crystal & space group & system & functional & remark & energy of substitution [eV] \\
\hline
GaAl3PAs3 & R3m & In substituting for Ga, 1 in 4 & DFT (PBEsol) & doubtful: it includes the strain energy of another functional's geometry & 0.25 \\
β-MoSi$_2$ & P6$_2$22, No. 180 & point defect Ta$_{\mathrm{Mo}}$, 1 in 9 & r2SCAN meta-GGA & doubtful: it includes the strain energy of another functional's geometry & 0.12 \\
WMoS$_4$ & P-6m2, No. 187 & point defect Fe$_{\mathrm{Mo}}$, 1 in 4 & DFT-LDA & doubtful: it includes the strain energy of another functional's geometry & 2.87 \\
CuSn$_3$O$_4$ & P4mm, No. 99 & point defect Ga$_{\mathrm{Sn}}$ (site 3 of 3), 1 in 12 & DFT-LDA & doubtful: it includes the strain energy of another functional's geometry & -0.07 \\